Calculations on the 193Ir Mössbauer resonance in Y3NiIr2Al3 (space group P-62m, no. 189) with r²SCAN yield a quadrupole splitting (QS) at the Ir site of 4.16 mm/s, an electric field gradient (EFG) Vzz at iridium nuclei of 27.0 ×10²¹ V/m² and an EFG asymmetry (Ir) of 0.00. With r²SCAN, we obtain for the 193Ir Mössbauer resonance in CoIrAsO6 (space group P-31c, no. 163) a quadrupole splitting (QS) at the Ir site of 0.49 mm/s, an electric field gradient (EFG) Vzz at iridium nuclei of 3.16 ×10²¹ V/m² and an EFG asymmetry (Ir) of 0.00.